DFT results

We ran r2SCAN+rVV10 shifted to the HSE06 gap on monoclinic Tl₃Bi₂PuSe₆ (space group C2/m, monoclinic) and found that its refractive index at long wavelengths is 3.27, its electronic permittivity is 10.7, its refractive index at 589 nm is 3.85, its birefringence at long wavelengths is 0.027, its birefringence at 589 nm is 0.063 and its onset of direct absorption at 1 per μm is 2.02 eV.
When monoclinic In₂GaSn₃ (space group C2/m, monoclinic) is calculated with r2SCAN, the plasma frequency is 6.92 eV, the rms Fermi velocity is 10.0 ×10⁵ m/s, the resistivity times mean free path is 11.1 ×10⁻¹⁶ Ω m², the lowest plasma frequency is 6.77 eV, the highest plasma frequency is 7.02 eV and the resistivity times mean free path along best axis is 10.8 ×10⁻¹⁶ Ω m².
When monoclinic NiZr₂Se₄ (space group C2/m, monoclinic) is calculated with r2SCAN, the calculated band gap is 0.00 eV.
When triclinic Y₄Ni₃MnO₁₂ (space group P-1, triclinic) is calculated with r2SCAN+U shifted to the HSE06 gap, the refractive index at long wavelengths is 2.72, the electronic permittivity is 7.38, the refractive index at 589 nm is 2.43, the birefringence at long wavelengths is 0.158, the birefringence at 589 nm is 1.487 and the onset of direct absorption at 1 per μm is 1.54 eV.
When hexagonal CaPdIn (space group P-62m, hexagonal) is calculated with r2SCAN, the absorption of a small sphere in water (400 to 700 nm) is 28 μm²/μm³ and the absorption of a small sphere in water (700 to 1350 nm) is 4.9 μm²/μm³.
When orthorhombic RbMgAlF₆ (space group Imma, orthorhombic) is calculated with r2SCAN+SOC, the valence spin splitting is 0.00 meV, the valence spin splitting coefficient α is 0.00 eV Å, the conduction spin splitting is 0.00 meV and the conduction spin splitting coefficient α is 0.00 eV Å.
When RbIBr4 (space group C2/c) is calculated with r2SCAN+rVV10 shifted to the HSE06 gap, the onset of direct absorption at 1 per μm is 2.98 eV, the calculated onset above band gap is 0.13 eV, the onset of direct absorption at 10 per μm is 3.30 eV, the direct absorption at 589 nm is 0.00 per μm and the efficiency of an ideal solar cell 0.5 μm thick by direct absorption is 5.0 %.
We ran r2SCAN+rVV10 on Rb4Dy3NpS8 (space group R-3m) and found that its electron density of states mass is 0.57 m_e, its effective density of conduction states at 300 K is 1.1e+19 per cm³, its distance to the next conduction band of its spin is 0.01 eV, its distance to the conduction bottom of the other spin is 0.13 eV, its hole mass is 2.1 m_e and its hole density of states mass is 2.6 m_e.